Pd3Ni5Nb (Imm2, orthorhombic), on the lattice of NbPd3Au5
functional: r2SCAN
spin polarisation in the vicinity of the Fermi level: -67.87 %
max. atomic spin moment m_s: 0.864 Bohr magnetons

ZnCdS4 (P21/c)
functional: SCAN+rVV10
formation energy: -0.53 eV atom⁻¹

Ag3Ni5 (Fmmm, orthorhombic), -3.6% uniaxial strain along [100], other dimensions held
functional: PET-OMat-S (machine-learned potential)
strain energy: 14.65 meV per atom
uniaxial stress (tension positive): -10.53 GPa

Cr3HfC2N2 (R-3m, rhombohedral)
functional: HISS
remark: not the ground state; doubtful
mean atomic volume: 10.0 Å³/atom

CsTcI6 (R-3m)
functional: PBEsol
formation energy: -0.56 eV atom⁻¹

COSe (R3m, rhombohedral), on the lattice of COS
functional: LDA
bulk elastic modulus: 23 GPa

Al2Cd2Te4Se (P-3m1, trigonal)
functional: PET-OMat-S+D3(BJ) (machine-learned potential)
G_Hill: 12.28 GPa
Hill-averaged Young's modulus: 32.92 GPa
elastic stiffness constant C11: 60.05 GPa
elastic stiffness constant C12: 31.38 GPa
elastic stiffness constant C13: 19.43 GPa
elastic stiffness constant C33: 52.33 GPa

C22H17N (C2, monoclinic), at 1 GPa
functional: HSE06+D3
calculated minimum direct band gap: 3.694 eV

Ni2Fe2Co3 (Imm2, orthorhombic), at 15 GPa
functional: MEAM (force field)
mean atomic volume: 10.6 Å³/atom

Cu2SrSiTe4 (I222, orthorhombic)
functional: PBEsol
spectral reflectance at 589 nm: 39.65 %
refractive index at 589 nm: 3.984
extinction coefficient at 589 nm: 1.251
refractive index at 193 nm: 1.271
extinction coefficient at 193 nm: 2.150

IrZr6Sb2 (P-62m, hexagonal)
functional: MS-PBEl
density of states N(E) averaged over approximately E_F ± 0.2 eV: 0.744 states/eV per atom

WMo2ReS8, sheet, +1% uniaxial strain along a shortest lattice vector
functional: r2SCAN
work function: 4.25 eV

Hg2ZnMgTe4 (I-42m, tetragonal)
functional: PET-MAD-S 1.6+D3(BJ) (machine-learned potential)
bulk elastic modulus: 43 GPa

CaCdGa3 (I-4m2)
functional: PBEsol
mean atomic volume: 20.5 Å³/atom

Ni5Pt6Si (Cmmm, orthorhombic)
functional: PBEsol
density of states N(E) averaged over approximately E_F ± 0.4 eV: 1.317 states/eV per atom
spin polarisation in the vicinity of the Fermi level: -32.00 %
max. atomic spin moment m_s: 0.666 Bohr magnetons

Sn2V (P6422, hexagonal)
functional: vdW-DF2
magnetic moment per atom: 0.12 μB/atom